Simulation summary

Compound & Symmetry & System & Method & Remark & Result \\
\hline
AuSb₃ & R3̄m & Mössbauer hyperfine parameters of 197Au & r2SCAN+rVV10 & - & electric quadrupole splitting at the gold nucleus 0.31 mm/s; EFG Vzz (Au) 2.95 ×10²¹ V/m²; Au quadrupolar asymmetry parameter ηQ 0.00 \\
3R-MoSeS & - & S vacancy & HSE06 & - & (-1/-2) thermodynamic transition level above the valence band edge 1.24 eV; (-1/-2) thermodynamic transition level below the conduction band edge 0.14 eV \\
Rb₆AlS₄ & P6₃mc & - & r2SCAN+rVV10 & - & ΔHf -1.3 eV per atom \\
Co₂Ir & C2/m & - & r²SCAN & - & EFG Vzz (Ir) 4.21 ×10²¹ V/m²; Ir quadrupolar asymmetry parameter ηQ 0.20; Ir NQCC (absolute value) 83.1 MHz; highest nuclear quadrupole resonance frequency of iridium 41.8 MHz \\
TaNb₅Ir₂ & P4̄m2 & Mössbauer hyperfine parameters of 193Ir & r²SCAN & - & electric quadrupole splitting at the iridium nucleus -0.33 mm/s; EFG Vzz (Ir) -2.05 ×10²¹ V/m²; Ir quadrupolar asymmetry parameter ηQ 0.49 \\
CoAuS2 & P63/mmc & electrons & r2SCAN + spin-orbit coupling & The undoped crystal's own electrons and holes change the coefficient by 10 μV/K or more up to 10¹⁹ per cm³ at 600 K and up to 10²⁰ at 900 K, and the second set's often at heavier doping and lower temperature too. Those values hang on the gap, and on giving electrons and holes the same relaxation time. r2SCAN usually makes a gap too narrow. HSE06 gives these bands a gap of 1.17 eV & S at carrier concentration 1e+18 cm⁻³ and T = 900 K -182 uV/K \\
LaLuO₃ & R3̄c & conduction electrons & HSE06 + spin-orbit coupling & - & S at carrier concentration 1e+18 cm⁻³ and T = 600 K -558 uV/K; S at carrier concentration 1e+19 cm⁻³ and T = 600 K -363 uV/K; S at carrier concentration 1e+20 cm⁻³ and T = 600 K -199 uV/K; S at carrier concentration 1e+21 cm⁻³ and T = 600 K -109 uV/K \\
scheelite-type YVO₄ & - & vanadium-site Si & HSE06 & - & (0/-1) thermodynamic transition level above the valence band edge 0.95 eV; (0/-1) thermodynamic transition level below the conduction band edge 3.45 eV \\
NiP₂S₆ & C2 & - & r2SCAN+rVV10 & - & one-dimensional r.m.s. amplitude of vibration of nickel atoms at 0 K 0.042 Å; one-dimensional r.m.s. amplitude of vibration of phosphorus atoms at 0 K 0.047 Å; one-dimensional r.m.s. amplitude of vibration of sulfur atoms at 0 K 0.055 Å \\
GeBi₂Te₄/PtS₂ vdW heterojunction & - & - & r2SCAN+rVV10 with HSE06 band edges & - & conduction-band offset (GeBi₂Te₄ minus PtS₂) -0.666 eV \\
Ag(111)/SiO₂(101) [I4̄2d] interface & - & - & r2SCAN+rVV10 & this method failed a lab check: work of separation & W_sep 0.45 J/m^2 \\
amorphous Al₂₅.₈Si₁₁.₇La₂.₈O₄₆.₆N₁₃.₁ & - & - & r2SCAN+U with HSE06's shift & a learned potential made the glass & calculated optical band gap (Tauc) 5.270 eV; refractive index n at λ = 633 nm 1.778 \\